formula, case, functional, remark, binding energy Eb of the hafnium 4f7/2 level with respect to the vacuum level of the surface without adsorbates (calibrated to one measured line) [eV]
"HfO2(-111) (monoclinic, hydroxylated, 2.3 terminal OH nm⁻² + 2.3 bridging OH nm⁻²)", "surface Hf atom (bonded to 6 O, and to O of the adsorbate; 1.6 Å below the adsorbate-free surface's top heavy atom; one of 2 alike) beside the adsorbed product of the step O-Ti(OiPr)3* + H2O → O-Ti(OH)(OiPr)2* + iPrOH (earlier: Ti(OiPr)4 binds at O-H and loses OiPr as iPrOH), adsorbate coverage of 0.76 per nm²", r2SCAN ΔSCF on r2SCAN+rVV10 geometries, "its lab check passed, but had no case like this; its calibration, in a metal, may not carry over; the product may have lower forms; less sure for a transition metal in a compound", 21.46